- Mg4AgAu2 (space group No. 166): DFT (r2SCAN) states at the Fermi level 0.28 per eV per atom
- Sr2LaPd9 (space group No. 194): DFT (r2SCAN) states at the Fermi level 0.53 per eV per atom
- Y12Co6Au (space group No. 204): DFT (r2SCAN) states at the Fermi level 0.84 per eV per atom
- La3Rh2Zn2Si4 (space group No. 71): DFT (r2SCAN) states at the Fermi level 0.51 per eV per atom